Simulation summary

According to r2SCAN, Y4AgIn3 (P4/mmm) (remark: the magnetic order is undecided) has a magnetic moment of 0.02 Bohr magnetons per atom. At the r2SCAN+rVV10 level, monoclinic Hg₂Sn₂Sb₃As (C2) shows a magnetic moment of 0.00 Bohr magnetons per atom. According to B3LYP, CuAu-ordered InGaP2 (P-4m2) has a magnetic moment of 0.00 Bohr magnetons per atom. At the HSE06+D3 level, Ge(SeO3)2 (P21/c) shows a magnetic moment of 0.00 Bohr magnetons per atom. At the r2SCAN level, trigonal AlGeP (P3m1) shows a magnetic moment of 0.00 Bohr magnetons per atom. At the r2SCAN level, orthorhombic Pd₃Au₂H (Imm2) shows a magnetic moment of 0.00 Bohr magnetons per atom. According to r2SCAN, orthorhombic YCuS₂ (Pnma) has a magnetic moment of 0.00 Bohr magnetons per atom. According to r2SCANh, Na2Te2O7 (Imma) has a magnetic moment of 0.00 Bohr magnetons per atom. At the r2SCAN level, tetragonal Cd₃AlO₄ (I-42m) shows a magnetic moment of 0.00 Bohr magnetons per atom. According to r2SCAN+rVV10, monoclinic La₃CoZn (C2/m) has a magnetic moment of 0.00 Bohr magnetons per atom. According to r2SCAN, orthorhombic Sc₂Cd₃In₃ (Pmmm) has a magnetic moment of 0.00 Bohr magnetons per atom. According to r2SCAN, cubic MgRu₄Si₃ (Im-3m) has a magnetic moment of 0.00 Bohr magnetons per atom.